Q: What does WC give for InGaTeS5 (P1, triclinic)?
A: The electron effective mass is 0.86 electron masses.